When the complex formed by tungsten replacing hafnium and calcium replacing hafnium in baddeleyite-type HfO2 is calculated with r²SCAN, the acceptor ionization energy (0/-) is 2.73 eV, the (-/2-) thermodynamic transition level above the valence band edge is 3.29 eV and the (2-/3-) thermodynamic transition level above the valence band edge is 4.67 eV.